oxygen interstitial in low-density a-InGaZnO4 with a density of 4.75 g cm⁻³ by DD-PBE0 (remark: a learned potential made the glass; not checked against measurements; it may sooner change its charge at most sites; a lower hop is often missed) → standard deviation over sites of the lowest single-hop barrier (charge 0, the O-O bond passes to another pair of O) 0.17 eV